First-principles data

Within rev-vdW-DF2, the elementary step *CH3CCHC → *CH2CCHC + *H over Sc/Si-terminated ScSi(010) (lattice parameters ordered c < a < b) (remark: this method missed its lab check) is found to have an activation energy (Ea) relative to the adsorbed reactant state of 1.16 eV.
Within RPBE//rev-vdW-DF2, the conversion of Ru(acac)2(CO)2* to co-adsorbed Ru(acac)(CO)2* and acac* on Ru(0001) covered beforehand with 13.2 Al per nm² (1.59 nm² cell, acac: acetylacetonate) (remark: the surface itself rearranges; the search may have missed a lower arrangement of the layer) is found to have an activation energy (Ea) relative to the adsorbed reactant state of 0.88 eV and an Ea,app (from the gas-phase reactant) of 0.85 eV.